{"formula": "MgAgZn2", "sg": "I-4m2", "case": "(100) surface, 4.1 Å film", "xc": "HISS", "calculated band gap [eV]": 0.00}
{"formula": "MoAl₂", "sg": "No. 63", "xc": "PET-MAD-S 1.6 (machine-learned potential)", "bulk modulus [GPa]": 146}
{"formula": "Na₂ThP₂", "sg": "No. 164", "xc": "HSEsol", "calculated band gap [eV]": 1.91}
{"formula": "Ti₅Ge₃", "sg": "No. 193", "case": "Au dopant on a Ti site (15-fold site), 1/20 substitution", "xc": "r2SCAN meta-GGA", "substitution energy [eV]": 1.51}
{"formula": "Nb₂B₃(001) surface", "sg": "No. 63", "case": "d_slab = 6.2 Å", "xc": "DFT (PBEsol)", "surface energy [J/m²]": 3.47}
{"formula": "Ti3Ta4NbC4", "sg": "P3m1", "case": "neutral Nb vacancy, 48-atom cell", "xc": "r2SCAN meta-GGA", "density of states within about 0.4 eV of the Fermi level [states/eV per atom]": 0.621}
{"formula": "Hf₄Zr₃C₂N₅", "sg": "No. 8", "case": "S dopant on a C site (next to 3 Hf and 3 Zr), 1/6 substitution", "xc": "r2SCAN meta-GGA", "lattice constant a [Å]": 5.656, "lattice constant b [Å]": 3.265, "lattice constant c [Å]": 18.71, "mean distance from the doped site to its 6 nearest neighbours [Å]": 2.496, "change in volume per atom [%]": 1.714}
{"formula": "NbIr8", "sg": "I4/mmm", "case": "(110) surface, 5.8 Å film", "xc": "TASK", "density of states within about 0.2 eV of the Fermi level [states/eV per atom]": 1.073}